Computed values

1. CoMo₂ (space group I4/mcm): optB86b-vdW density of states within about 0.2 eV of the Fermi level 1.103 states/eV per atom
2. Al₃Rh₂W (space group P4/mmm): HLE17 density of states within about 0.2 eV of the Fermi level 0.641 states/eV per atom
3. 1T-SiTe₂, -1.2% uniaxial deformation along [11̄00]: r2SCAN+D4 density of states within about 0.2 eV of the Fermi level 0.387 states/eV per atom, mean Fermi velocity 5.251 10⁵ m/s, energy relative to the unstrained cell 0.582 meV/atom, uniaxial stress, positive in tension -0.591 GPa
4. YOs2Ge2 (space group I4/mmm): MGGAC density of states within about 0.2 eV of the Fermi level 0.634 states/eV per atom
5. Al₄Hf₂Y (space group I4/mmm), +0.8% equibiaxial strain in (001): vdW-DF-C09 density of states within about 0.2 eV of the Fermi level 0.818 states/eV per atom
6. Ni₂FeTa (space group P4/mmm): PBEsol+SOC density of states within about 0.2 eV of the Fermi level 0.898 states/eV per atom, largest spin moment on one atom 0.852 μB, largest orbital moment on one atom, in size 0.039 μB
7. ordered PbNb₀.₅Ta₀.₅O₃ (space group P4/mmm): rSCAN density of states within about 0.2 eV of the Fermi level 0.416 states/eV per atom
8. CuBa₂H₆ (space group I4/mmm): rVV10 density of states within about 0.2 eV of the Fermi level 0.158 states/eV per atom
9. Ni₄PtMn₂Fe (space group Pmmm): DFT (r2SCAN) (remark: not the ground state) density of states within about 0.2 eV of the Fermi level 0.425 states/eV per atom, spin polarisation near the Fermi level -25.65 %, shear modulus (Hill average) 83.63 GPa, Young's modulus (Hill average) 218.1 GPa, largest spin moment on one atom 3.763 μB, Poisson's ratio (Hill average) 0.304
10. MgGeBi₂ (space group P4/mmm), at the lattice parameters of MgSnBi₂: MS-B86bl (remark: doubtful) density of states within about 0.2 eV of the Fermi level 0.513 states/eV per atom, mean Fermi velocity 8.947 10⁵ m/s
11. ordered Mg₀.₅Cd₀.₅S₀.₅Te₀.₅ (space group Amm2): rVV10+SOC density of states within about 0.2 eV of the Fermi level 0.150 states/eV per atom
12. Ti3CoPt2Si3 (space group P3m1): DFT-PBEsol density of states within about 0.2 eV of the Fermi level 0.543 states/eV per atom
13. ReUB₃ (space group P6₃/mmc), +2.4% equibiaxial strain in (0001): mBEEF density of states within about 0.2 eV of the Fermi level 0.777 states/eV per atom, energy relative to the unstrained cell 25.07 meV/atom, mean in-plane stress, positive in tension 14.62 GPa
14. Co₅Ir₂Pt₃ (space group P3m1): DFT (r2SCAN) density of states within about 0.2 eV of the Fermi level 0.940 states/eV per atom, spin polarisation near the Fermi level -34.86 %, largest spin moment on one atom 2.053 μB
15. Al₂CuNi (space group Imm2), +3% biaxial (001) strain at constant perpendicular cell length: AM05 density of states within about 0.2 eV of the Fermi level 0.404 states/eV per atom, mean Fermi velocity 6.428 10⁵ m/s
16. Mo₇Ta (space group P4/mmm), -0.8% uniaxial deformation along [110]: DFT-PBEsol (remark: doubtful) density of states within about 0.2 eV of the Fermi level 0.526 states/eV per atom